According to PBE, MgLa2O4 [I4/mmm, no. 139] has a cell parameter a of 3.923 Å, a unit-cell edge length c of 12.55 Å, a crystallographic density Dx of 6.296 g/cm3 and a mean distance to the closest neighbouring atom of 2.142 Å.
At the r2SCAN level, hafnium(IV) silicate [P-42_1m, no. 113] (under an applied pressure of 10 GPa) shows a cell parameter a of 4.421 Å, a unit-cell edge length c of 5.914 Å, a crystallographic density Dx of 7.775 g/cm3, a mean distance to the closest neighbouring atom of 1.813 Å, a distance from oxygen to the closest atom in its first coordination shell of 1.764 Å and a longest O–neighbour distance in the first coordination sphere of 2.033 Å. Experimentally, HfSiO4 (hafnon (zircon type), I41/amd) at ambient pressure has a density of 6.97 g/cm³.
At the PBE+U level, Na4FeGaO5 [Cmcm, no. 63] shows a cell parameter a of 9.810 Å, a cell length b of 5.796 Å and a unit-cell edge length c of 10.19 Å.
At the PBE level, MnCoNi2 [Pmmm] shows a cell parameter a of 2.556 Å, a cell length b of 3.549 Å, a unit-cell edge length c of 5.053 Å, a crystallographic density Dx of 8.378 g/cm3, a mean distance to the closest neighbouring atom of 2.481 Å and a distance from cobalt to the closest atom in its first coordination shell of 2.506 Å.
According to PBEsol, Sn3SSe2 [P-3m1, no. 164] (under an applied pressure of 4.5 GPa) has a cell parameter a of 4.066 Å, a unit-cell edge length c of 9.908 Å, a crystallographic density Dx of 6.392 g/cm3, a mean distance to the closest neighbouring atom of 2.856 Å, a distance from selenium to the closest atom in its first coordination shell of 2.897 Å and a longest Se–neighbour distance in the first coordination sphere of 2.901 Å.
At the PBEsol level, ordered Mg0.5Zn0.5SiO3 [Cm, no. 8] ((100) biaxial strain, ε = +1%) shows a cell parameter a of 12.58 Å, a cell length b of 2.927 Å, a unit-cell edge length c of 5.665 Å, a crystallographic density Dx of 3.917 g/cm3, a mean distance to the closest neighbouring atom of 1.712 Å and a distance from magnesium to the closest atom in its first coordination shell of 1.995 Å.
At the PBEsol level, CoCu3In4 [P3m1] shows a cell parameter a of 3.070 Å, a unit-cell edge length c of 17.38 Å, a crystallographic density Dx of 8.295 g/cm3 and a mean distance to the closest neighbouring atom of 2.655 Å.
According to PBE+D3(BJ), ordered W0.25Mo0.75S2 [Pmm2, no. 25] has a cell parameter a of 3.150 Å, a cell length b of 12.08 Å, a unit-cell edge length c of 5.456 Å, a crystallographic density Dx of 5.822 g/cm3 and a mean distance to the closest neighbouring atom of 2.400 Å.
At the PBEsol level, AgInCuSn [Pmn2_1, no. 31] shows a cell parameter a of 4.113 Å, a cell length b of 5.339 Å, a unit-cell edge length c of 7.236 Å, a crystallographic density Dx of 8.464 g/cm3, a mean distance to the closest neighbouring atom of 2.693 Å and a distance from tin to the closest atom in its first coordination shell of 2.713 Å.
At the LDA level, In2AlAs2Sb [Imm2, no. 44] shows a cell parameter a of 4.273 Å, a cell length b of 4.299 Å, a unit-cell edge length c of 18.13 Å, a crystallographic density Dx of 5.269 g/cm3, a mean distance to the closest neighbouring atom of 2.579 Å and a distance from arsenic to the closest atom in its first coordination shell of 2.499 Å.
At the r2SCAN level, Al2AsSb [P-4m2] shows a cell parameter a of 4.191 Å, a unit-cell edge length c of 5.933 Å, a crystallographic density Dx of 3.995 g/cm3 and a mean distance to the closest neighbouring atom of 2.536 Å.
According to PBEsol, Fe2GeSi [P-6m2] has a cell parameter a of 4.868 Å, a unit-cell edge length c of 7.674 Å, a crystallographic density Dx of 6.718 g/cm3, a mean distance to the closest neighbouring atom of 2.374 Å, a distance from germanium to the closest atom in its first coordination shell of 2.404 Å and a longest Ge–neighbour distance in the first coordination sphere of 2.434 Å.